Computed values

NSc$_2$ (space group P6$_3$mc); r2SCAN+D3(BJ); average volume per atom: 15.8 Å3/atom
CaIr$_2$Zr$_2$ (space group Fmmm); HSE12s; average volume per atom: 22.3 Å3/atom
BiKLi$_2$ (space group Pmmn); PET-OMat-S (machine-learned potential); average volume per atom: 29.8 Å3/atom
Li2InScSe3S (space group P1); DFT-PBEsol; average volume per atom: 24.9 Å3/atom
CaCuGe$_2$Zn (space group I-4m2); DFT-r2SCAN; average volume per atom: 18.0 Å3/atom
As$_3$Ba$_3$In$_2$P (space group C2), at 4 GPa; DFT-PBEsol; average volume per atom: 28.3 Å3/atom
NaBiF4 (space group P4/mmm); SCAN; average volume per atom: 14.0 Å3/atom
Ag$_2$Se$_3$Si (space group P2$_1$/c); DFT-PBEsol; average volume per atom: 23.2 Å3/atom
Cl$_6$SnZr (space group R-3), +0.8% uniaxial strain along [0001]; DFT (LDA); average volume per atom: 25.0 Å3/atom
Mo$_3$Nb$_2$Ta (space group P4mm); DFT-r2SCAN; average volume per atom: 16.7 Å3/atom
C$_4$HfMoSi$_2$ (space group P3m1), -1% biaxial strain in the (0001) plane; SOGGA11; average volume per atom: 12.2 Å3/atom
NbW$_3$ (space group Immm); optB86b-vdW; average volume per atom: 16.3 Å3/atom